According to r²SCAN, substitutional tin on the gallium site (next to 1 N) in trigonal Ga7AlN5As3 (space group P3m1, no. 156) (1 in 14) has an energy of substitution of 2.4 eV.